At the DFT (r2SCAN) level, tetragonal Be2Cd2STe3 (P-4m2, #115) shows a V/N of 26.0 Å3/atom.